r2SCAN run on ZrTaC2 in R-3m, neutral vacant Zr site (VZr), periodic cell with 28 atoms finished: electronic DOS in a window of about ±0.4 eV centered on the Fermi energy = 0.196 states/eV per atom
PBE run on HgZnBiBr(11-20) in P3m1, thickness t = 9.4 Å finished: theoretical E_gap = 0.49 eV
PBEsol run on TaNb5N6 in Cm, Bi at the Nb position (BiNb) (site 1 of 5), 1 in every 15 substituted finished: energy of substitution = 6.42 eV
PBE run on ordered In0.5Al1.5O3 in R3, Ge at the Al position (GeAl) (site 2 of 3), 1 in every 12 substituted finished: cell parameter a = 5.043 Å, unit cell dimension c = 13.49 Å, average bond length at the dopant site (6 nearest neighbors) = 2.061 Å, relative variation of the volume per atom = 1.748 %
LDA run on Sn2Ge3CSi4 in Cm (remark: doubtful: it includes the strain energy of another functional's geometry) finished: ΔEf = 0.29 eV atom⁻¹
PBEsol run on BaSrZrRuO6 in Pmmm finished: mean separation ⟨d⟩ between barium and its 12 closest neighbors = 2.877 Å
HSE06@PBE run on CsLi2I3 in Immm finished: theoretical E_gap = 4.53 eV
PBEsol run on rock-salt NbC(001), thickness t = 11.1 Å finished: surface formation energy = 1.71 J/m² [experimental value: NbC (Fm-3m): mean surface energy 2.35 J/m²]
PBE run on PtNiAl3(11-20) in P3m1, thickness t = 8.3 Å finished: work function Φ = 4.68 eV
vdW-DF-C09 run on Nb2TiVSe8 in C2/m finished: total magnetic moment per atom = 0.16 μB/atom
r2SCAN+rVV10 run on NbWSSe3 in Pm, Cl at the Se position (ClSe) (site 1 of 6), with 16.7% chlorine (remark: doubtful) finished: electronic DOS in a window of about ±0.4 eV centered on the Fermi energy = 0.258 states/eV per atom
PBEsol run on Sc2GaN3(010) in Immm, thickness t = 4.5 Å finished: E_vac − E_CBM = 2.73 eV